When a-Ga19As36Se45 is calculated with r2SCAN+rVV10 (remark: a learned potential made the glass), the density is 4.673 g/cm³, the Young's modulus is 26.199 GPa, the mean coordination is 2.930, the mean bond length is 2.449 Å and the formation energy is -0.253 eV/atom.

When a-Sb20Se80 (at.%) is calculated with r2SCAN+rVV10 (remark: a learned potential made the glass), the density is 4.78 g/cm³.

When Si$_{27.5}$Y$_{3.7}$P$_{2.3}$O$_{66.4}$ glass is calculated with r2SCAN+rVV10 (remark: a learned potential made the glass), the density is 2.512 g/cm³, the Young's modulus is 62.646 GPa, the mean coordination of the cations is 4.169, the mean bond length is 1.704 Å and the formation energy is -3.006 eV/atom.

When a-Si0.5La0.4Y0.1O1.251N0.333 is calculated with a learned potential, the density is 4.639 g/cm³, the number density is 69.950 atoms/nm³ and the mean coordination of the cations is 5.583.

We ran r2SCAN+rVV10 on a-Hf0.82Zr0.1La0.08O0.94N0.68 (remark: a learned potential made the glass) and found that its density is 9.21 g/cm³.

We ran r²SCAN on amorphous Ni64Al20P16 (remark: a learned potential made the glass) and found that its density is 6.93 g/cm³.

When a-(ZrO2)0.627(Ta2O5)0.19(Al2O3)0.118(SiO2)0.065 is calculated with r2SCAN+rVV10 (remark: a learned potential made the glass), the density is 5.80 g/cm³.

We ran r2SCAN+rVV10 on amorphous Ge21In15Te64 (remark: a learned potential made the glass) and found that its density is 5.65 g/cm³.

When Zr64Cu36 metallic glass is calculated with r²SCAN (remark: a learned potential made the glass), the density is 7.09 g/cm³.

When a-Ge44Sb19Se37 is calculated with r2SCAN+rVV10 (remark: a learned potential made the glass), the density is 5.189 g/cm³, the Young's modulus is 36.094 GPa, the mean coordination is 3.117, the mean bond length is 2.556 Å and the formation energy is -0.037 eV/atom.

When a-(Al2O3)0.68(La2O3)0.32 is calculated with r2SCAN+rVV10 (remark: a learned potential made the glass), the density is 4.370 g/cm³, the Young's modulus is 94.615 GPa, the mean coordination of the cations is 5.138, the mean bond length is 2.103 Å and the formation energy is -3.392 eV/atom.

We ran r²SCAN on amorphous Fe65B26Cr9 (remark: a learned potential made the glass) and found that its density is 7.12 g/cm³.

We ran r2SCAN+rVV10 on a-(Ta2O5)0.595(Nb2O5)0.162(ZrO2)0.198(La2O3)0.045 (remark: a learned potential made the glass) and found that its density is 6.80 g/cm³.

When a-Ge22As32Te16Se30 is calculated with r2SCAN+rVV10 (remark: a learned potential made the glass), the density is 4.693 g/cm³, the Young's modulus is 19.798 GPa, the mean coordination is 2.767, the mean bond length is 2.488 Å and the formation energy is -0.027 eV/atom.

We ran r2SCAN+rVV10 on a-(Nb2O5)0.574(SiO2)0.361(Ta2O5)0.066 (remark: a learned potential made the glass; the cells have voids) and found that its density is 4.13 g/cm³.

When a-Cu60W23Co10N7 is calculated with r²SCAN (remark: a learned potential made the glass), the density is 11.564 g/cm³, the mean coordination is 11.563, the mean bond length is 2.593 Å and the formation energy is 0.264 eV/atom.

When a-Si10As21Te26.2Se42.8 is calculated with a learned potential, the density is 4.359 g/cm³, the number density is 30.597 atoms/nm³ and the mean coordination is 2.446.

When amorphous Ti65Zr35 is calculated with r²SCAN (remark: a learned potential made the glass), the density is 5.386 g/cm³, the mean coordination is 11.96, the mean bond length is 2.995 Å and the formation energy is 0.132 eV/atom.

We ran r2SCAN+rVV10 on amorphous Si64Ti25Al11 oxide (remark: a learned potential made the glass) and found that its density is 2.483 g/cm³, its Young's modulus is 67.294 GPa, its mean coordination of the cations is 4.174, its mean bond length is 1.695 Å and its formation energy is -3.042 eV/atom.

When a-Si0.76La0.24O0.788N0.728 is calculated with r2SCAN+rVV10 (remark: a learned potential made the glass), the density is 3.808 g/cm³, the Young's modulus is 113.009 GPa, the mean coordination of the cations is 4.669, the mean bond length is 2.000 Å and the formation energy is -2.193 eV/atom.

We ran r2SCAN+rVV10 on a-Si0.61Al0.15Mg0.13Zr0.11O0.806N0.659 (remark: a learned potential made the glass) and found that its density is 3.21 g/cm³.

When amorphous Ti45Ni32Ta23 is calculated with r²SCAN (remark: a learned potential made the glass), the density is 8.970 g/cm³, the mean coordination is 12.523, the mean bond length is 2.795 Å and the formation energy is -0.121 eV/atom.

We ran r2SCAN+rVV10 on amorphous In50Ga35Zn9Al6 oxide (remark: a learned potential made the glass) and found that its density is 5.91 g/cm³.

We ran a learned potential on a-Si17Te25.7Se57.3 and found that its density is 4.107 g/cm³, its number density is 29.856 atoms/nm³ and its mean coordination is 2.376.

We ran r2SCAN+rVV10 on amorphous Nb51Ta49 oxide (remark: a learned potential made the glass) and found that its density is 5.735 g/cm³, its Young's modulus is 81.560 GPa, its mean coordination of the cations is 5.649, its mean bond length is 1.959 Å and its formation energy is -2.922 eV/atom.

When amorphous W73Al20Ni7 is calculated with r²SCAN (remark: a learned potential made the glass), the density is 15.263 g/cm³, the mean coordination is 12.557, the mean bond length is 2.818 Å and the formation energy is 0.253 eV/atom.

We ran r2SCAN+rVV10 on a-Ge15Te17S68 (remark: a learned potential made the glass) and found that its density is 3.134 g/cm³, its Young's modulus is 13.495 GPa, its mean coordination is 2.320, its mean bond length is 2.269 Å and its formation energy is -0.067 eV/atom.

When a-Ni53Ir29Si5N13 is calculated with r²SCAN (remark: a learned potential made the glass), the density is 12.718 g/cm³, the mean coordination is 10.747, the mean bond length is 2.506 Å and the formation energy is 0.142 eV/atom.

We ran r2SCAN+rVV10 on a-(Ta2O5)0.25(ZrO2)0.5(GeO2)0.25 (remark: a learned potential made the glass) and found that its density is 6.280 g/cm³, its Young's modulus is 100.030 GPa, its mean coordination of the cations is 5.783, its mean bond length is 2.016 Å and its formation energy is -3.015 eV/atom.

We ran r2SCAN+rVV10 on amorphous As27Te65S8 (remark: a learned potential made the glass) and found that its density is 5.328 g/cm³, its Young's modulus is 19.652 GPa, its mean coordination is 2.387, its mean bond length is 2.672 Å and its formation energy is 0.095 eV/atom.

We ran r2SCAN+rVV10 on amorphous Ge31Sb11Te58 (remark: a learned potential made the glass) and found that its density is 5.65 g/cm³.

We ran r2SCAN+rVV10 on a-(Al2O3)0.326(B2O3)0.225(CaO)0.264(SiO2)0.186 (remark: a learned potential made the glass) and found that its density is 2.632 g/cm³, its Young's modulus is 84.000 GPa, its mean coordination of the cations is 4.327, its mean bond length is 1.847 Å and its formation energy is -3.037 eV/atom.